Formula, Symmetry, Case, Method, Result
hexagonal Ga₃Zn₂La, "P6/mmm, no. 191", -, DFT-r2SCAN, ρ_0 × λ (∥ c) 12.63 10⁻¹⁶ Ω m²
tetragonal AlIn₂Ti₃, "P4/mmm, no. 123", -, DFT-PBEsol, ρ_0 × λ (∥ c) 22.51 10⁻¹⁶ Ω m²; Poisson's ratio ν_H in the Hill approximation 0.273; longitudinal sound speed in the polycrystalline material 5.528 km/s; S-wave velocity of the polycrystalline material 3.090 km/s; elastic-constant Debye temperature T_D 394.1 K
tetragonal AuPt, "P4/mmm, no. 123", 1 + 1 superlattice, DFT-PBEsol, ρ_0 × λ (∥ c) 8.677 10⁻¹⁶ Ω m²
LaAu2AgAl2, P-3m1, on the lattice of SrAu2AgAl2, DFT-r2SCAN, ρ_0 × λ (∥ c) 29.90 10⁻¹⁶ Ω m²